Compound & System & Functional & Calculated minimum vertical band gap [eV] \\
\hline
Al₃AsP₂ & (100) surface slab, approx. thickness: 8 Å, orientation: {110} (parent cubic basis), substitution: N for outermost As & DFT-PBEsol & 1.524 \\